DFT results

Compound	System	Method	Remark	Arrhenius activation energy of desorption of the gaseous product (250 °C) [eV]	Log10 of the rate constant of desorption of the gaseous product in s⁻¹ (250 °C)
amorphous SiO2 with 4.1 OH per nm²	reaction O-H* + Ru(acac)2(CO)2 → O-Ru(acac)(CO)2* + Hacac (Ru(acac)2(CO)2 = bis(acetylacetonato)dicarbonylruthenium) at a full inhibitor layer of (dimethylamino)trimethylsilane (bound by SiMe3(NMe2) + H* → SiC3H9* + C2H7N; 2.8 per nm²), less one molecule per cell,, 1.45 nm² cell, gas at 10 Pa	transition-state theory on optB88-vdW//r2SCAN+rVV10	not checked against measurements; one patch of a glass that a learned potential made; the slab has a lower form; with estimated vibrations	0.89	10.4
non-crystalline Si3N4 with 4.3 surface NH2 and 4.3 surface NH per square nanometer	reaction N-H* + SnCl4 → N-SnCl3* + HCl, 1.16 nm² cell, gas at 10 Pa	transition-state theory on HSE06-D3(BJ)//r2SCAN+rVV10	not checked against measurements; its edge-sharing tetrahedra may be unusually reactive; one patch of a glass that a learned potential made; the slab has a lower form	0.37	11.3
non-crystalline HfO2 with 6.7 surface OH groups per square nanometer	reaction OH* + Si(nBu)(OH)3 → C4H11O3Si* + H2O (Si(nBu)(OH)3 = butyltrihydroxysilane), 1.19 nm² cell, gas at 10 Pa	transition-state theory on ωB97M-V//r2SCAN+rVV10	not checked against measurements; one patch of a glass that a learned potential made; with estimated vibrations	1.07	6.2
non-crystalline Al2O3 with 7.2 surface OH groups per square nanometer	reaction OH* + benzotriazole → C6H4N3* + H2O, 1.11 nm² cell, gas at 10 Pa	transition-state theory on HSE06-D3(BJ)//r2SCAN+rVV10	not checked against measurements; one patch of a glass that a learned potential made; other bonds change too; the slab has a lower form	0.62	11.3